Simulation summary

| compound | space group | case | method | lowest zone-center optical phonon frequency (negative if imaginary) [cm^-1] |
|---|---|---|---|---|
| LaSbAl2O6 | R32, No. 155 | - | SevenNet-0+D3(BJ) (machine-learned potential) | -182.9 |
| Ge2ScGa3S8 | C222, No. 21 | - | SevenNet-0 (machine-learned potential) | -176.9 |
| LiAgCl2 (lithium silver chloride) | Pmn21, No. 31 | - | GGA-PBEsol | 23.06 |
| intermetallic TiCoAgAl | P4mm, No. 99 | -3.6% equibiaxial strain in (001) | MACE-MPA-0 (machine-learned potential) | 92.85 |